monoclinic InGaAlP3 [Cm, no. 8], (100) biaxial strain, ε = +0.75%
functional: PET-OMat-S (machine-learned potential)
cell volume per atom: 23 Å³/atom